LAK on r²SCAN geometries gives an O atom (bonded to 3 In and 1 Zn; 3.32 Å from the defect) at interstitial H (charge +1; as a hydroxyl; nearest metals In at 2.6 Å, In at 2.6 Å, In at 2.6 Å, In at 2.7 Å and Zn at 2.8 Å) in amorphous In-Zn oxide (In:Zn = 2:1) (remark: such values missed their lab check; a learned potential made the glass; includes a lasting rearrangement of the glass) a ¹⁷O C_Q of -2.09 MHz.

r²SCAN predicts that an O atom (bonded to 2 Ga and 1 Zn; 3.44 Å from the defect) at interstitial H (charge -1; as H on metal; nearest metals Ga at 1.6 Å, Zn at 1.9 Å, Ga at 3.0 Å, Ga at 3.3 Å and Ga at 3.6 Å) in amorphous Ga-Zn-O with Ga:Zn = 2:1 (remark: such values missed their lab check; a learned potential made the glass; usually not the lowest form at this charge; includes a lasting rearrangement of the glass) has a ¹⁷O C_Q of 5.13 MHz and an asymmetry η<sub>Q</sub> of the quadrupole coupling tensor of 0.24.

LAK on r²SCAN geometries predicts that an O atom (bonded to 4 Zn; 3.22 Å from the defect) at interstitial H (charge +1; as a hydroxyl; nearest metals Zn at 2.4 Å, Zn at 2.5 Å, Zn at 2.7 Å, In at 2.8 Å and Zn at 3.0 Å) in amorphous In-Zn-O with In:Zn = 1:3 (remark: such values missed their lab check; a learned potential made the glass) has a ¹⁷O C_Q of -2.04 MHz.

r²SCAN gives an O atom (bonded to 3 Ga; 3.79 Å from the defect) at an O vacancy holding one H (charge +1; as H on metal; the missing O was bonded to 3 Ga; nearest metals Ga at 1.6 Å, Ga at 2.8 Å, Ga at 2.9 Å, In at 3.1 Å and Ga at 3.5 Å) in amorphous In-Ga-O with In:Ga = 1:2 (remark: such values missed their lab check; a learned potential made the glass) a ¹⁷O C_Q of 6.00 MHz and an asymmetry η<sub>Q</sub> of the quadrupole coupling tensor of 0.45.

r²SCAN gives an O atom (bonded to 4 In at 2.10 to 2.27 Å) in amorphous In-Ga-O with In:Ga = 2:1 (undefected host, quenched structure no. 8) (remark: such values missed their lab check; a learned potential made the glass) a ¹⁷O C_Q of -1.73 MHz and an asymmetry η<sub>Q</sub> of the quadrupole coupling tensor of 0.77.

r²SCAN gives an O atom (bonded to 2 In and 2 Zn; 2.95 Å from the defect) at interstitial H (charge -1; as H on metal; nearest metals Zn at 1.7 Å, Zn at 1.8 Å, Zn at 2.9 Å, Zn at 2.9 Å and In at 3.1 Å) in In-Ga-Zn oxide (amorphous, 5:1:6 metal atomic ratio) (remark: such values missed their lab check; a learned potential made the glass; usually not the lowest form at this charge; the sign means little, as η is near 1) a ¹⁷O C_Q of 2.54 MHz and an asymmetry η<sub>Q</sub> of the quadrupole coupling tensor of 0.98.

r²SCAN predicts that an O atom (bonded to 2 Ga and 1 Zn at 1.80 to 1.95 Å) in amorphous Ga-Zn oxide (Ga:Zn = 1:1) (defect-free, quenched sample 6) (remark: such values missed their lab check; a learned potential made the glass) has a ¹⁷O C_Q of 5.00 MHz and an asymmetry η<sub>Q</sub> of the quadrupole coupling tensor of 0.75.

LAK on r²SCAN geometries gives an O atom (bonded to 3 Ga; 3.76 Å from the defect) at an O vacancy (charge 0; the missing O was bonded to 4 Ga; nearest metals Ga at 2.0 Å, Ga at 2.1 Å, Ga at 2.3 Å, Ga at 2.3 Å and Ga at 3.1 Å) in a-Ga<sub>2</sub>O<sub>3</sub> (remark: such values missed their lab check; a learned potential made the glass) a ¹⁷O C_Q of 4.51 MHz.

r²SCAN predicts that an O atom (of a hydroxyl; neighbours Ga at 1.90 Å (which has 5 O), Zn at 2.10 Å (4 O), Zn at 2.13 Å (4 O); H at 0.993 Å; 0.99 Å from the defect) at interstitial H (charge +1; as a hydroxyl; nearest metals Ga at 2.3 Å, Zn at 2.4 Å, Zn at 2.5 Å, Zn at 2.5 Å and Ga at 2.9 Å) in amorphous InGaZnO4 of low density (5.53 g/cm³) (remark: such values missed their lab check; a learned potential made the glass) has a ¹⁷O C_Q of -5.22 MHz and an asymmetry η<sub>Q</sub> of the quadrupole coupling tensor of 0.77.

r²SCAN gives an O atom (bonded to 1 In and 3 Zn at 1.93 to 2.29 Å) (the higher in coupling of 2 such) in amorphous In-Zn-O with In:Zn = 1:5 (undefected host, quenched structure no. 3) (remark: such values missed their lab check; a learned potential made the glass) a ¹⁷O C_Q of 2.11 MHz and an asymmetry η<sub>Q</sub> of the quadrupole coupling tensor of 0.47.

HSE06 on r²SCAN geometries predicts that an O atom (bonded to 3 In; 3.18 Å from the defect) at an O vacancy holding two H (charge +2; as one H on metal and a hydroxyl; the missing O was bonded to 2 In and 2 Ga; nearest metals Ga at 2.0 Å, In at 2.3 Å, Ga at 2.3 Å, In at 3.0 Å and In at 3.3 Å) in amorphous In-Ga oxide (In:Ga = 1:1) (remark: such values missed their lab check; a learned potential made the glass; the sign means little, as η is near 1) has a ¹⁷O C_Q of 3.32 MHz.

HSE06 on r²SCAN geometries predicts that an O atom (bonded to 3 In and 1 Ga at 1.90 to 2.41 Å) in In-Ga-Zn oxide (amorphous, 2:3:1 metal atomic ratio) (undefected host, quenched structure no. 5) (remark: such values missed their lab check; a learned potential made the glass) has a ¹⁷O C_Q of -3.09 MHz.

HSE06 on r²SCAN geometries predicts that an O atom (bonded to 2 In and 2 Zn; 2.77 Å from the defect) at interstitial H (charge +1; as a hydroxyl; nearest metals Zn at 2.4 Å, Zn at 2.5 Å, Zn at 2.5 Å, In at 2.6 Å and Zn at 2.6 Å) in amorphous In-Zn-O with In:Zn = 1:2 (remark: such values missed their lab check; a learned potential made the glass) has a ¹⁷O C_Q of 2.58 MHz.

HSE06 on r²SCAN geometries predicts that an O atom (bonded to 3 In and 1 Zn at 2.06 to 2.23 Å) in amorphous In-Zn-O with In:Zn = 5:1 (undefected host, quenched structure no. 6) (remark: such values missed their lab check; a learned potential made the glass) has a ¹⁷O C_Q of 2.57 MHz.

r²SCAN predicts that an O atom (bonded to 4 In at 2.08 to 2.40 Å) in amorphous In-Ga-O with In:Ga = 3:1 (undefected host, quenched structure no. 7) (remark: such values missed their lab check; a learned potential made the glass) has a ¹⁷O C_Q of 2.49 MHz and an asymmetry η<sub>Q</sub> of the quadrupole coupling tensor of 0.86.

r²SCAN predicts that an O atom (bonded to 2 In and 2 Ga; 2.76 Å from the defect) at an O vacancy holding two H (charge 0; as two H on metals; the missing O was bonded to 2 In and 2 Ga; nearest metals Ga at 1.6 Å, Ga at 1.9 Å, In at 2.9 Å, In at 3.4 Å and In at 3.5 Å) in amorphous In-Ga-Zn oxide (In:Ga:Zn = 3:2:1) (remark: such values missed their lab check; a learned potential made the glass; includes a lasting rearrangement of the glass; the sign means little, as η is near 1) has a ¹⁷O C_Q of 3.01 MHz and an asymmetry η<sub>Q</sub> of the quadrupole coupling tensor of 0.91.

r²SCAN predicts that an O atom (bonded to 3 In and 1 Zn; 3.05 Å from the defect) at interstitial H (charge -1; as a hydroxyl; nearest metals Zn at 2.6 Å, Zn at 2.6 Å, In at 2.6 Å, In at 2.6 Å and Ga at 2.7 Å) in In-Ga-Zn oxide (amorphous, 5:1:3 metal atomic ratio) (remark: such values missed their lab check; a learned potential made the glass; metals trap two of the electrons, and in HSE06 such forms are almost never as stable as charge +1; includes a lasting rearrangement of the glass) has a ¹⁷O C_Q of -2.06 MHz and an asymmetry η<sub>Q</sub> of the quadrupole coupling tensor of 0.26.

HSE06 on r²SCAN geometries gives an O atom (bonded to 4 Zn; 3.96 Å from the defect) at interstitial H (charge -1; as a hydroxyl; nearest metals Ga at 2.4 Å, Zn at 2.6 Å, Zn at 2.7 Å, Zn at 2.8 Å and Zn at 2.8 Å) in amorphous Ga-Zn-O with Ga:Zn = 1:5 (remark: such values missed their lab check; a learned potential made the glass; metals trap two of the electrons, and in HSE06 such forms are almost never as stable as charge +1; includes a lasting rearrangement of the glass) a ¹⁷O C_Q of 1.90 MHz.

LAK on r²SCAN geometries predicts that an O atom (bonded to 2 In and 3 Zn; to 2 In and 2 Zn without the defect; 3.10 Å from the defect) at interstitial H (charge +1; as a hydroxyl; nearest metals In at 2.6 Å, In at 2.7 Å, In at 2.8 Å, Zn at 3.0 Å and In at 3.1 Å) in amorphous In-Zn-O with In:Zn = 1:1 (remark: such values missed their lab check; a learned potential made the glass) has a ¹⁷O C_Q of 0.80 MHz.

r²SCAN gives an O atom (bonded to 1 In, 1 Ga and 2 Zn; to 1 In, 1 Ga and 1 Zn without the defect; 3.55 Å from the defect) at an O vacancy with one H 3.5 Å away (charge -1; as H on metal; the missing O was bonded to 2 In and 1 Ga; the metals nearest to the vacant site are In at 1.7 Å, In at 1.8 Å, In at 2.1 Å, In at 3.0 Å and In at 3.6 Å) in In-Ga-Zn oxide (amorphous, 4:1:1 metal atomic ratio) (remark: such values missed their lab check; a learned potential made the glass; it may ionize in a larger cell; metals trap two of the electrons, and in HSE06 such forms are almost never as stable as charge +1) a ¹⁷O C_Q of 2.58 MHz and an asymmetry η<sub>Q</sub> of the quadrupole coupling tensor of 0.33.

r²SCAN predicts that an O atom (bonded to 3 Ga; 2.94 Å from the defect) at an O vacancy holding one H (charge +1; as H on metal; the missing O was bonded to 4 Ga; nearest metals Ga at 1.9 Å, Ga at 2.2 Å, Ga at 2.3 Å, Ga at 2.5 Å and Ga at 3.3 Å) in amorphous In-Ga-O with In:Ga = 1:5 (remark: such values missed their lab check; a learned potential made the glass) has a ¹⁷O C_Q of 4.80 MHz and an asymmetry η<sub>Q</sub> of the quadrupole coupling tensor of 0.40.

r²SCAN gives an O atom (bonded to 2 In, 1 Ga and 1 Zn at 1.91 to 2.40 Å) in In-Ga-Zn oxide (amorphous, 10:1:1 metal atomic ratio) (undefected host, quenched structure no. 7) (remark: such values missed their lab check; a learned potential made the glass) a ¹⁷O C_Q of -2.44 MHz and an asymmetry η<sub>Q</sub> of the quadrupole coupling tensor of 0.45.

r²SCAN predicts that an O atom (bonded to 1 Ga and 3 Zn; 3.05 Å from the defect) at an O vacancy holding one H (charge -1; as H on metal; the missing O was bonded to 2 Ga and 1 Zn; nearest metals Zn at 1.8 Å, Ga at 1.9 Å, Ga at 2.1 Å, Zn at 2.7 Å and Ga at 3.4 Å) in amorphous Ga-Zn-O with Ga:Zn = 1:2 (remark: such values missed their lab check; a learned potential made the glass; metals trap two of the electrons, and in HSE06 such forms are almost never as stable as charge +1) has a ¹⁷O C_Q of 2.22 MHz and an asymmetry η<sub>Q</sub> of the quadrupole coupling tensor of 0.78.

HSE06 on r²SCAN geometries gives an O atom (bonded to 2 In, 1 Ga and 1 Zn; 2.71 Å from the defect) at an O vacancy holding one H (charge -1; as H on metal; the missing O was bonded to 2 In and 1 Ga; nearest metals In at 2.0 Å, Ga at 2.2 Å, In at 2.3 Å, In at 3.4 Å and Ga at 3.6 Å) in In-Ga-Zn oxide (amorphous, 3:1:1 metal atomic ratio) (remark: such values missed their lab check; a learned potential made the glass; metals trap two of the electrons, and in HSE06 such forms are almost never as stable as charge +1) a ¹⁷O C_Q of 4.40 MHz.

r²SCAN predicts that an O atom (bonded to 2 Ga and 1 Zn; 3.06 Å from the defect) at interstitial H (charge +1; as a hydroxyl; nearest metals Ga at 2.4 Å, Ga at 2.5 Å, Ga at 2.7 Å, Ga at 3.1 Å and Ga at 3.4 Å) in amorphous Ga-Zn-O with Ga:Zn = 5:1 (remark: such values missed their lab check; a learned potential made the glass; includes a lasting rearrangement of the glass) has a ¹⁷O C_Q of 5.46 MHz and an asymmetry η<sub>Q</sub> of the quadrupole coupling tensor of 0.24.

HSE06 on r²SCAN geometries gives an O atom (bonded to 1 In and 3 Zn; 3.11 Å from the defect) at an O vacancy (charge +2; the missing O was bonded to 1 In and 2 Zn; nearest metals Zn at 1.9 Å, Zn at 2.2 Å, Zn at 2.6 Å, In at 3.0 Å and In at 3.4 Å) in In-Ga-Zn oxide (amorphous, 1:1:4 metal atomic ratio) (remark: such values missed their lab check; a learned potential made the glass) a ¹⁷O C_Q of -1.79 MHz.

HSE06 on r²SCAN geometries predicts that an O atom (bonded to 1 In, 1 Ga and 1 Zn; 2.91 Å from the defect) at an O vacancy holding one H (charge -1; as H on metal; the missing O was bonded to 3 Ga; nearest metals Ga at 1.7 Å, Ga at 1.7 Å, Ga at 1.7 Å, Ga at 3.5 Å and Ga at 3.7 Å) in In-Ga-Zn oxide (amorphous, 1:4:1 metal atomic ratio) (remark: such values missed their lab check; a learned potential made the glass; metals trap two of the electrons, and in HSE06 such forms are almost never as stable as charge +1; the sign means little, as η is near 1) has a ¹⁷O C_Q of -4.73 MHz.

HSE06 on r²SCAN geometries predicts that an O atom (bonded to 1 In, 1 Ga and 1 Zn; 2.78 Å from the defect) at an O vacancy holding two H (charge 0; as two H on metals; the missing O was bonded to 4 In; nearest metals In at 2.1 Å, In at 2.2 Å, In at 2.5 Å, In at 2.5 Å and Ga at 3.6 Å) in In-Ga-Zn oxide (amorphous, 3:1:2 metal atomic ratio) (remark: such values missed their lab check; a learned potential made the glass) has a ¹⁷O C_Q of 5.04 MHz.

HSE06 on r²SCAN geometries gives an O atom (bonded to 2 Ga and 2 Zn; to 2 Ga and 1 Zn without the defect; 2.35 Å from the defect) at an O vacancy with one H 2.4 Å away (charge -1; as H on metal; the missing O was bonded to 3 Ga; the metals nearest to the vacant site are Ga at 1.4 Å, Zn at 2.0 Å, Ga at 2.3 Å, Zn at 3.0 Å and Ga at 3.2 Å) in amorphous In-Ga-Zn oxide (In:Ga:Zn = 1:2:1) (remark: such values missed their lab check; a learned potential made the glass; metals trap two of the electrons, and in HSE06 such forms are almost never as stable as charge +1) a ¹⁷O C_Q of -3.97 MHz.

r²SCAN predicts that an O atom (bonded to 1 In and 3 Zn; 2.86 Å from the defect) at an O vacancy (charge +2; the missing O was bonded to 1 In, 1 Ga and 2 Zn; nearest metals Zn at 2.1 Å, Zn at 2.3 Å, In at 2.4 Å, Ga at 2.4 Å and Zn at 3.3 Å) in In-Ga-Zn oxide (amorphous, 2:1:3 metal atomic ratio) (remark: such values missed their lab check; a learned potential made the glass) has a ¹⁷O C_Q of 2.24 MHz and an asymmetry η<sub>Q</sub> of the quadrupole coupling tensor of 0.51.

r²SCAN predicts that an O atom (bonded to 2 In and 1 Ga; 3.25 Å from the defect) at an O vacancy (charge +2; the missing O was bonded to 1 In, 2 Ga and 1 Zn; nearest metals In at 2.1 Å, Zn at 2.3 Å, Ga at 2.4 Å, Ga at 2.4 Å and In at 2.8 Å) in amorphous In-Ga-Zn oxide (In:Ga:Zn = 1:3:2) (remark: such values missed their lab check; a learned potential made the glass) has a ¹⁷O C_Q of 4.29 MHz and an asymmetry η<sub>Q</sub> of the quadrupole coupling tensor of 0.37.

HSE06 on r²SCAN geometries gives an O atom (bonded to 2 In and 1 Ga; 3.27 Å from the defect) at an O vacancy with one H 2.2 Å away (charge -1; as H on metal; the missing O was bonded to 1 In and 3 Zn; the metals nearest to the vacant site are Zn at 1.5 Å, In at 1.9 Å, Zn at 2.4 Å, Zn at 2.5 Å and Zn at 3.7 Å) in amorphous In-Ga-Zn oxide (In:Ga:Zn = 2:1:2) (remark: such values missed their lab check; a learned potential made the glass; metals trap two of the electrons, and in HSE06 such forms are almost never as stable as charge +1) a ¹⁷O C_Q of 4.80 MHz.